TaMn3Ni12 (P4/mmm, #123) by r2SCAN -> absolute local spin moment on Mn including SOC 3.61 μ_B, net spin magnetic moment including spin–orbit interaction 16.40 μB per formula unit
CrRh12Pt3 (P4/mmm) by r2SCAN -> absolute local spin moment on Cr including SOC 2.57 μ_B, net spin magnetic moment including spin–orbit interaction 0.47 μB per formula unit
KPbVCl6 (P312) by r²SCAN+U+rVV10 -> absolute local spin moment on V including SOC 1.76 μ_B, net spin magnetic moment including spin–orbit interaction 2.00 μB per formula unit
LaEuPt2Ge4 (Amm2, #38) by r2SCAN -> absolute local spin moment on Eu including SOC 6.74 μ_B
Cs2Li2PaSe4 (C2/m, #12) by r²SCAN+rVV10 -> absolute local spin moment on Pa including SOC 0.90 μ_B
LiPbUCl6 (P-31c, #163) by r²SCAN+U -> absolute local spin moment on U including SOC 2.59 μ_B, net spin magnetic moment including spin–orbit interaction 2.89 μB per formula unit
Cs2Pu3RuO12 (P-1, #2) by r²SCAN+U -> absolute local spin moment on Ru including SOC 1.44 μ_B, net spin magnetic moment including spin–orbit interaction 9.59 μB per formula unit
UBr3F (C2/m, #12) by r²SCAN+rVV10 -> absolute local spin moment on U including SOC 1.49 μ_B, net spin magnetic moment including spin–orbit interaction 1.92 μB per formula unit
VPt2Au (P4/mmm) by r2SCAN -> absolute local spin moment on V including SOC 1.13 μ_B
Ce5CmN6 (C2/m, #12) by r2SCAN -> absolute local spin moment on Ce including SOC 0.53 μ_B, abs(m_s) on Cm (SOC) 6.28 μ_B, net spin magnetic moment including spin–orbit interaction 3.61 μB per formula unit
K2TlCrI6 (R-3, #148) by r²SCAN+U+rVV10 -> absolute local spin moment on Cr including SOC 3.26 μ_B
HgMoCl6 (P-1) by r²SCAN+U+rVV10 -> absolute local spin moment on Mo including SOC 1.42 μ_B
Tl2IrI2Br4 (C2/m, #12) by r²SCAN+rVV10 -> absolute local spin moment on I including SOC 0.16 μ_B
Rb4UBr7 (C2/m, #12) by r²SCAN+U -> absolute local spin moment on U including SOC 2.65 μ_B, net spin magnetic moment including spin–orbit interaction 2.90 μB per formula unit
Ra2EuB6O12 (R-3, #148) by r2SCAN -> absolute local spin moment on Eu including SOC 6.70 μ_B, net spin magnetic moment including spin–orbit interaction 6.95 μB per formula unit
CeBiPuO2 (I4mm, #107) by r2SCAN -> absolute local spin moment on Ce including SOC 0.76 μ_B, absolute local spin moment on Pu including SOC 4.09 μ_B, net spin magnetic moment including spin–orbit interaction 5.47 μB per formula unit
Na2GaPuBr6 (R3, #146) by r²SCAN+rVV10 -> absolute local spin moment on Pu including SOC 4.64 μ_B, net spin magnetic moment including spin–orbit interaction 4.86 μB per formula unit
Li2HgAlF8 (Cmmm, #65) by r2SCAN -> absolute local spin moment on Hg including SOC 0.27 μ_B
Y5Fe2Te2 (Cmcm, #63) by r²SCAN+rVV10 -> absolute local spin moment on Fe including SOC 2.32 μ_B
NiPtAu2 (R3m, #160) by r2SCAN -> absolute local spin moment on Ni including SOC 1.04 μ_B, absolute local spin moment on Pt including SOC 0.26 μ_B
Ca3Mn2AmO8 (P4mm, #99) by r²SCAN+U -> absolute local spin moment on Mn including SOC 2.99 μ_B, absolute local spin moment on Am including SOC 5.09 μ_B, net spin magnetic moment including spin–orbit interaction 5.77 μB per formula unit
K3Na2PuO6 (C2/m, #12) by r2SCAN -> absolute local spin moment on Pu including SOC 1.11 μ_B, net spin magnetic moment including spin–orbit interaction 0.97 μB per formula unit
LaUO2Cl2 (P4mm, #99) by r²SCAN+U -> absolute local spin moment on U including SOC 2.28 μ_B
AmSn(PO4)2 (C2/m, #12) by r2SCAN -> absolute local spin moment on Am including SOC 6.18 μ_B, net spin magnetic moment including spin–orbit interaction 6.82 μB per formula unit